Compound, Symmetry, System, Functional, Remark, Top optical phonon [cm⁻¹]
AgIn2AsS2, I-4m2, -, PBEsol, without LO-TO splitting, 290
InGaPSb, Pmm2, -1.5% uniaxial strain along [100], CHGNet 0.3.0 (machine-learned potential), doubtful: it relaxed to a cell whose proportions differ from the given one's by over 8%; without LO-TO splitting, 252
ScPd4ZnGa2, P4/mmm, -, MACE-MPA-0 (machine-learned potential), doubtful: it relaxed to a cell whose proportions differ from the given one's by over 8%; without LO-TO splitting, 222
Ca2LaRuO6, P-1, lattice parameters set to Ba2LaRuO6 values, PBEsol, "doubtful: the cells may differ in a second way, such as a distortion that only some of them made, so their differences needn't come from the stated change; without LO-TO splitting", 616